* Cd1 Cl3 Cs2 F1 (I4mm): PBE+D3(BJ) (remark: doubtful: the cell and its end members may not have kept one structure) mixing enthalpy with respect to I4/mmm Cs2CdCl4 and I4/mmm Cs2CdF4 59.08 meV per atom